Calculated properties

| Compound | Case | Theory | Remark | Result |
|---|---|---|---|---|
| amorphous Si3N4 with 4.3 NH2 and 4.3 NH per nm² | band of the symmetric N-H stretch of weakly hydrogen-bonded NH2 bonded to Si (one mode per cell), 1.2 nm² cell | r²SCAN+rVV10 | not checked against measurements; one small patch, and a learned potential made the glass | integrated IR absorption intensity per cell, polarised along the surface normal 5.0 km/mol |
| clean Si(111)-2×2 with adatoms | band of the antisymmetric deformation of CH3 bonded to Si (2 modes per cell) at the reacting site after the step SiH3CH3(g) → SiH2CH3* + H* (at an adatom and the nearest rest atom (bare Si and bare Si)), 1.5 nm² cell | PBEsol | not checked against measurements; the product may have lower forms; rough, from few k-points | infrared band strength per cell, summed over the two in-plane axes 1.0 km/mol |
| hydroxylated α-cristobalite SiO₂(101) (single silanols, 4.9 OH/nm²) | band of the symmetric N-C stretch of CH3 bonded to N (mixed with the rock of CH3 bonded to N; 2 modes per cell) at the reacting site after the step O-H* + HfCp(NMe2)3 → O-Hf(C5H5)(NMe2)2* + HNMe2, 1.6 nm² cell | PBEsol | not checked against measurements; the product may have lower forms; rough, from few k-points | infrared band strength per cell, summed over the two in-plane axes 95 km/mol |
| hydroxylated m-HfO₂(-111) surface (OH coverage: 2.3 nm⁻² terminal, 2.3 nm⁻² bridging) | band of the bend of OH bonded to two Hf (the higher in wavenumber of 2 such; one mode per cell) at the reacting site before the step O-H* + SiMe2(NMe2)2 → O-SiMe2(NMe2)* + HNMe2, 1.3 nm² cell | PBEsol | not checked against measurements; rough, from few k-points | infrared band strength per cell, summed over the two in-plane axes 120 km/mol |
| hydroxylated α-Al₂O₃(0001) with a bridging OH density of 15.3 nm⁻² | band of the O-H stretch of OH bonded to two Al (the lower in wavenumber of 2 such; 4 modes per cell) at the reacting site before the step O-H* + MoOCl4 → O-MoOCl3* + HCl, 1.4 nm² cell | PBEsol | not checked against measurements | integrated IR absorption intensity per cell, polarised along the surface normal 29 km/mol |
| AlN(10-10) with 1 ML NH₂ atop surface Al and 1 ML H atop surface N (one per site) | band of the bend of NH bonded to Al and Hf (the higher in wavenumber of 2 such; one mode per cell) at the reacting site after the step N-H* + HfCl4 → N-HfCl3* + HCl, 0.9 nm² cell | PBEsol | not checked against measurements; the product may have lower forms | integrated IR absorption intensity per cell, polarised along the surface normal 51 km/mol |
| Si₀.₂₅Ge₀.₇₅(001)-2×1:H (termination intact outside the reaction site) | band of the antisymmetric deformation of SiH3 bonded to Si (4 modes per cell) at the reacting site after the step Si2H6(g) → SiH3* + SiH3* (at the two atoms of one dimer (bare Si and bare Si)), 2.5 nm² cell | PBEsol | not checked against measurements; the product may have lower forms | integrated IR absorption intensity per cell, polarised along the surface normal 3.1 km/mol |